According to r2SCAN+rVV10, Sc₂O₃ (100) covered by Pb₃O₄ (100) has a work of separation of 1.44 J m⁻², a shortest distance across the interface of 2.07 angstrom and an interface dipole potential of 0.14 eV.
According to r2SCAN+rVV10, CuZn (110) on a BN (110) (zinc blende structure) substrate (remark: this method failed its lab check) has a work of separation of 0.88 J m⁻², an interfacial work of adhesion (bounded above by 2γ of the metal) of 0.88 J m⁻² and a contact angle θ of 117 degrees.
At the r2SCAN+rVV10 level, P4/nmm PbClF(001) on P4/nmm PrOI(001) shows a work of separation of 0.34 J m⁻², a shortest distance across the interface of 3.67 angstrom and an interface dipole potential of 0.51 eV.
At the r2SCAN+rVV10 level, Sb₂Se₃ (100) covered by PdHg (110) (remark: this method failed a lab check: work of separation) shows a work of separation of 0.63 J m⁻².
At the r2SCAN+rVV10 level, Cmcm CaAg(001) on Fm-3m Yb(100) shows a work of separation of 1.35 J m⁻² and a shortest distance across the interface of 3.04 angstrom.
At the r2SCAN+rVV10 level, KYS₂ (101̄4) covered by CsAgO (110) shows a work of separation of 0.47 J m⁻², a shortest distance across the interface of 2.18 angstrom and an interface dipole potential of -2.16 eV.
According to r2SCAN+rVV10, BeO (101̄0) covered by Ga (100) (remark: this method failed a lab check: work of separation) has a work of separation of 0.47 J m⁻².
At the r2SCAN+rVV10 level, trigonal Si₃N₄ (101̄0) covered by PtSn₂ (110) (remark: this method failed a lab check: work of separation) shows a work of separation of 1.63 J m⁻².
At the r2SCAN+rVV10 level, YCuO₂ (112̄2) covered by GaSb (100) shows a work of separation of 1.02 J m⁻², a shortest distance across the interface of 1.89 angstrom and an interface dipole potential of 1.74 eV.
According to r2SCAN+rVV10, InGaP₂ (100) [zincblende (110)] covered by GaAs (110) has a work of separation of 1.82 J m⁻², a minimum film–substrate interatomic distance of 2.35 angstrom and an interface dipole energy of -0.18 eV.
At the r2SCAN+rVV10 level, Pd(111) on TiAl-ended Ti3AlN(001) (antiperovskite structure) (remark: this method failed its lab check) shows a work of separation of 4.72 J m⁻², an interfacial work of adhesion (bounded above by 2γ of the metal) of 3.78 J m⁻² and a contact angle θ of 0 degrees.
According to r2SCAN+rVV10, B (112̄0) covered by BaTe₂ (112) has a work of separation of 1.50 J m⁻², a shortest distance across the interface of 2.22 angstrom and an interface dipole potential of -0.66 eV.
At the r2SCAN+rVV10 level, cubic ZnS (110) covered by CsF (100) shows a work of separation of 0.33 J m⁻², a shortest distance across the interface of 1.90 angstrom and an interface dipole potential of -1.68 eV.
At the r2SCAN+rVV10 level, Sr (111) on a Ta-ended Ta₂N (101̄1) (ε-Fe2N structure) substrate shows a work of separation of 2.34 J m⁻², an interfacial work of adhesion (bounded above by 2γ of the metal) of 0.86 J m⁻², a contact angle θ of 0 degrees and a metal–substrate distance of 2.00 angstrom.
According to r2SCAN+rVV10, Mo (110) on a B-ended MgB₂ (0001) (aluminium diboride structure) substrate (remark: this method failed its lab check) has a work of separation of 6.03 J m⁻², an interfacial work of adhesion (bounded above by 2γ of the metal) of 6.03 J m⁻² and a contact angle θ of 38 degrees.
According to r2SCAN+rVV10, Sb (0001) on a SnO₂ (110) (rutile structure) substrate (remark: this method failed a lab check: a work of adhesion's change between two substrates) has a work of separation of 0.63 J m⁻², an interfacial work of adhesion (bounded above by 2γ of the metal) of 0.60 J m⁻² and a contact angle θ of 0 degrees.
At the r2SCAN+rVV10 level, Co (0001) on a RuSi (110) (caesium chloride structure) substrate (remark: this method failed its lab check) shows a work of separation of 3.87 J m⁻², an interfacial work of adhesion (bounded above by 2γ of the metal) of 3.87 J m⁻² and a contact angle θ of 59 degrees.
According to r2SCAN+rVV10, Ta(110) on MgF2(110) (rutile structure) (remark: this method failed a lab check: a work of adhesion's change between two substrates) has a work of separation of 0.82 J m⁻², an interfacial work of adhesion (bounded above by 2γ of the metal) of 0.82 J m⁻² and a contact angle θ of 135 degrees.
According to r2SCAN+rVV10, NaH (100) covered by Ag₂F (011̄1) (remark: this method failed a lab check: work of separation) has a work of separation of 0.76 J m⁻².
According to r2SCAN+rVV10, CuZn(110) on BeO(11−20) (wurtzite structure) (remark: this method failed a lab check: a work of adhesion's change between two substrates) has a work of separation of 0.40 J m⁻², an interfacial work of adhesion (bounded above by 2γ of the metal) of 0.40 J m⁻² and a contact angle θ of 139 degrees.
At the r2SCAN+rVV10 level, Pnma NiSi(001) on P-3m1 BaMg2P2(10-11) (remark: this method failed a lab check: work of separation) shows a work of separation of 1.32 J m⁻².
According to r2SCAN+rVV10, CdSiAs₂ (110) covered by BeTe (110), lattice match 3 has a work of separation of 0.41 J m⁻², a minimum film–substrate interatomic distance of 2.20 angstrom and an interface dipole energy of -0.07 eV.
At the r2SCAN+rVV10 level, R-3m LiPb(10-11) on P42/mnm MgF2(100) (remark: this method failed a lab check: work of separation) shows a work of separation of 0.47 J m⁻².
At the r2SCAN+rVV10 level, Nb (110) covered by Cr₂AlC (101̄0) shows a work of separation of 3.40 J m⁻², a shortest distance across the interface of 2.22 angstrom and a contact potential difference of -0.25 eV.
According to r2SCAN+rVV10, Cd (0001) on a Ni₂B (101) (CuAl2 structure) substrate has a work of separation of 2.35 J m⁻², an interfacial work of adhesion (bounded above by 2γ of the metal) of 0.92 J m⁻², a contact angle θ of 0 degrees and a metal–substrate distance of 1.99 angstrom.
At the r2SCAN+rVV10 level, Pt₃Sn (111) on a CdF₂ (110) (fluorite structure) substrate (remark: this method failed a lab check: a work of adhesion's change between two substrates) shows a work of separation of 1.04 J m⁻², an interfacial work of adhesion (bounded above by 2γ of the metal) of 1.04 J m⁻² and a contact angle θ of 113 degrees.
At the r2SCAN+rVV10 level, Fm-3m Pt(111) on Pnma Co2Si(001) shows a work of separation of 4.38 J m⁻², a shortest distance across the interface of 2.37 angstrom and a contact potential difference of 1.09 eV.
At the r2SCAN+rVV10 level, P42/nmc ZrO2(100) on P2/c GdTaO4(001) shows a work of separation of 1.84 J m⁻², a shortest distance across the interface of 1.94 angstrom and an interface dipole potential of -1.23 eV.
At the r2SCAN+rVV10 level, Pnma Sb2Se3(100) on P4/nmm AgLaOS(102) shows a work of separation of 0.59 J m⁻², a shortest distance across the interface of 2.28 angstrom and an interface dipole potential of 0.55 eV.
According to r2SCAN+rVV10, Al (111) on a B-ended AlB₂ (0001) (aluminium diboride structure) substrate has a work of separation of 2.62 J m⁻², an interfacial work of adhesion (bounded above by 2γ of the metal) of 2.06 J m⁻², a contact angle θ of 0 degrees and a metal–substrate distance of 1.99 angstrom.
According to r2SCAN+rVV10, P21/m MoTe2(001) on Fm-3m ScSb(100) has a work of separation of 0.36 J m⁻², a shortest distance across the interface of 3.11 angstrom and a contact potential difference of 0.35 eV.
According to r2SCAN+rVV10, ScN (100) covered by ferroelectric orthorhombic HfO₂ (100) has a work of separation of 1.89 J m⁻², a shortest distance across the interface of 2.04 angstrom and an interface dipole potential of 1.90 eV.